Simulation summary

MgTiN2 (R-3m) / DFT (LDA) / cell volume per atom 9.4 A^3/atom